Simulation summary

We ran HSE06@PBE on the (0001) surface of In2S3 (space group R-3c) (11.7 Å film) and found that its conduction band minimum below the vacuum level is 5.7 eV.
When PtNi2(110) (space group #139) (5.6 Å film) is calculated with GGA-PBEsol, the theoretical band gap is 0.0 eV.
We ran GGA-PBEsol on rock salt scandium phosphide(001) (10.6 Å film) (remark: doubtful: it includes the strain energy of another functional's geometry) and found that its γ_surf is 0.9 J/m².
When a sheet of 1T-TaS2 (space group P-3m1) (2 layers) is calculated with GGA-PBEsol, the theoretical band gap is 0.0 eV.